Calculated properties

crystal, system, method, remark, quadrupolar coupling C_Q(²H) [MHz], asymmetry parameter of the nuclear quadrupole interaction
"InGaZnO4 (amorphous, low density, 5.24 g/cm³)", "H atom (neighbours Ga at 1.64 Å (which has 3 O), Ga at 1.85 Å (3 O); nearest O at 2.71 and 2.76 Å) at an O vacancy holding two H (charge 0; as two H on metals; the missing O was bonded to 2 Ga and 1 Zn; nearest metals Ga at 1.7 Å, Ga at 1.9 Å, Zn at 3.4 Å, In at 3.9 Å and Ga at 4.1 Å)", HSE06 on r²SCAN geometries, "such values missed their lab check, which had only other elements; a learned potential made the glass", 0.087, 0.10